First-principles data

Task: estimate the WC result for LiNbO3-type FeTiO3 (at the lattice parameters of ScFeO3).
Answer: density of states within about 0.2 eV of the Fermi energy 0.465 states/eV per atom, spin polarisation near the Fermi level -100 % and largest local spin magnetic moment μ_spin 3.307 μ_B
When unstrained FeTiO3 (ilmenite, R-3) is measured, the ordered moment is 4 μB (for Fe).

Q: What does vdW-DF-cx give for VTaTi2Si4 (space group Pmm2, #25) (biaxial ε_∥ = +1.5%, (001) plane)?
A: The density of states within about 0.2 eV of the Fermi energy is 0.489 states/eV per atom.

Task: estimate the PBE result for TaInP2O (space group C2/m, #12) (pressure: 12 GPa) (remark: doubtful).
Answer: density of states within about 0.2 eV of the Fermi energy 0.060 states/eV per atom

Task: estimate the PBE result for Ga4SbN3 (space group P-43m, #215) (at the lattice parameters of Ga4AsN3).
Answer: density of states within about 0.2 eV of the Fermi energy 0.247 states/eV per atom

Task: estimate the PBEsol result for Sn2In2Ag (space group I4mm, #107) (biaxial ε_∥ = -0.75%, (001) plane).
Answer: density of states within about 0.2 eV of the Fermi energy 0.455 states/eV per atom

Q: What does PBE+D3 give for Lu2SbBi (space group R-3m)?
A: The density of states within about 0.2 eV of the Fermi energy is 0.151 states/eV per atom and the mean magnitude of the group velocity on the Fermi surface is 7.358 10⁵ m/s.

Task: estimate the rev-vdW-DF2 result for ordered Ge0.125Si0.875 (space group R3, #146) (biaxial ε_∥ = -1.5%, (0001) plane) (remark: doubtful).
Answer: density of states within about 0.2 eV of the Fermi energy 0.112 states/eV per atom

Task: estimate the PBEsol result for GaV6Ge (space group Pm-3, #200).
Answer: density of states within about 0.2 eV of the Fermi energy 1.621 states/eV per atom, spin polarisation near the Fermi level -10.04 % and largest local spin magnetic moment μ_spin 0.168 μ_B

Q: What does r2SCAN give for WNb3TiC5 (space group R3m, #160)?
A: The density of states within about 0.2 eV of the Fermi energy is 0.335 states/eV per atom.

Task: estimate the PBE result for HfNbCN (space group P4/mmm).
Answer: density of states within about 0.2 eV of the Fermi energy 0.352 states/eV per atom, mean magnitude of the group velocity on the Fermi surface 7.964 10⁵ m/s, Hill shear modulus 182.2 GPa, polycrystalline Young's modulus (Hill) 450.8 GPa, single-crystal elastic constant C11 543.7 GPa and single-crystal elastic constant C12 213.8 GPa

Q: What does PBEsol give for NbZrN2 (space group P4/mmm, #123) (uniaxial ε_[001] = +2%, ε_⊥ = 0)?
A: The density of states within about 0.2 eV of the Fermi energy is 0.438 states/eV per atom and the uniaxial stress (+ tensile, − compressive) is 11.41 GPa.

Task: estimate the PBEsol result for CSi3 (space group R3m, #160).
Answer: density of states within about 0.2 eV of the Fermi energy 0.218 states/eV per atom and mean magnitude of the group velocity on the Fermi surface 7.669 10⁵ m/s

Task: estimate the MS2 result for platinum(II) fluoride (space group P42/mnm, #136).
Answer: density of states within about 0.2 eV of the Fermi energy 0.744 states/eV per atom

Q: What does r2SCAN give for InPt2YP (space group P4/nmm, #129)?
A: The density of states within about 0.2 eV of the Fermi energy is 0.638 states/eV per atom.

Q: What does r2SCAN+rVV10 give for ReTiS2Se2 (space group P3m1, #156) (at the lattice parameters of SnReS2Se2)?
A: The density of states within about 0.2 eV of the Fermi energy is 0.566 states/eV per atom, the spin polarisation near the Fermi level is 41.29 % and the largest local spin magnetic moment μ_spin is 0.407 μ_B.

Q: What does r2SCAN give for AgGaNiPd (space group Cm, #8)?
A: The density of states within about 0.2 eV of the Fermi energy is 0.471 states/eV per atom and the mean magnitude of the group velocity on the Fermi surface is 5.533 10⁵ m/s.

Task: estimate the rVV10 result for VLaTe4 (space group P2/m, #10).
Answer: density of states within about 0.2 eV of the Fermi energy 0.747 states/eV per atom, spin polarisation near the Fermi level 50.39 % and largest local spin magnetic moment μ_spin 1.380 μ_B

Task: estimate the r2SCAN result for AlPd (space group Pm-3m, #221) (at the lattice parameters of PdIn).
Answer: density of states within about 0.2 eV of the Fermi energy 0.347 states/eV per atom, mean magnitude of the group velocity on the Fermi surface 9.812 10⁵ m/s, Hill shear modulus 23.92 GPa, polycrystalline Young's modulus (Hill) 62.06 GPa, single-crystal elastic constant C11 70.90 GPa and single-crystal elastic constant C12 41.06 GPa

Task: estimate the LAK result for PbTaCSn (space group Pmm2, #25).
Answer: density of states within about 0.2 eV of the Fermi energy 0.289 states/eV per atom and mean magnitude of the group velocity on the Fermi surface 5.562 10⁵ m/s

Q: What does PBE give for Sn2NiPd (space group Pmc21, #26) ([010] axis strained uniaxially by +1.5%)?
A: The density of states within about 0.2 eV of the Fermi energy is 0.278 states/eV per atom.

Q: What does PW91 give for In2Cu3Ag (space group Amm2, #38) (biaxial ε_∥ = -1.2%, (001) plane)?
A: The density of states within about 0.2 eV of the Fermi energy is 0.241 states/eV per atom.

Task: estimate the WC result for PtRu2 (space group P63/mmc, #194) (at the lattice parameters of Ru2Ni).
Answer: density of states within about 0.2 eV of the Fermi energy 0.969 states/eV per atom

Task: estimate the PBEsol result for divanadium nitride (space group P-3m1, #164).
Answer: density of states within about 0.2 eV of the Fermi energy 0.546 states/eV per atom and mean magnitude of the group velocity on the Fermi surface 4.063 10⁵ m/s

Task: estimate the LDA result for Ga4P (space group P-43m).
Answer: density of states within about 0.2 eV of the Fermi energy 0.349 states/eV per atom

Task: estimate the PBEsol result for W2Ta2CN3 (space group P4/mmm, #123) (pressure: 8 GPa).
Answer: density of states within about 0.2 eV of the Fermi energy 0.528 states/eV per atom

Task: estimate the LDA result for Hf3ZrCN3 (space group I4mm).
Answer: density of states within about 0.2 eV of the Fermi energy 0.273 states/eV per atom

Task: estimate the PBEsol result for Sr2SnRuO6 (space group I4/m).
Answer: density of states within about 0.2 eV of the Fermi energy 0.488 states/eV per atom, spin polarisation near the Fermi level -99.72 % and largest local spin magnetic moment μ_spin 1.054 μ_B

Q: What does vdW-DF-cx give for Ta2VMn (space group P2/m) (+2% biaxial strain in the (001) plane)?
A: The density of states within about 0.2 eV of the Fermi energy is 0.953 states/eV per atom, the mean magnitude of the group velocity on the Fermi surface is 3.821 10⁵ m/s, the energy difference ΔE with respect to the unstrained lattice is 11.07 meV/atom and the ⟨σ_∥⟩ (tension positive) is 5.911 GPa.

Q: What does rev-vdW-DF2 give for TaMoSe4 (space group Pm)?
A: The density of states within about 0.2 eV of the Fermi energy is 0.550 states/eV per atom.

Task: estimate the LDA result for SnGaV6 (space group Pm-3, #200) (ISPIN = 1).
Answer: density of states within about 0.2 eV of the Fermi energy 1.779 states/eV per atom

Q: What does PBEsol give for SnAg (space group P63/mmc, #194)?
A: The density of states within about 0.2 eV of the Fermi energy is 0.364 states/eV per atom.

Q: What does PBE give for ordered Sn0.25Ge0.75 (space group P-4m2, #115) (biaxial ε_∥ = +2%, (110) plane)?
A: The density of states within about 0.2 eV of the Fermi energy is 0.077 states/eV per atom, the energy difference ΔE with respect to the unstrained lattice is 6.206 meV/atom and the ⟨σ_∥⟩ (tension positive) is 1.663 GPa.